DFT results

1. Cs2PbSbH (P21/m), (010) surface, 11.6 Å film: DFT (PBEsol) ionisation energy 2.74 eV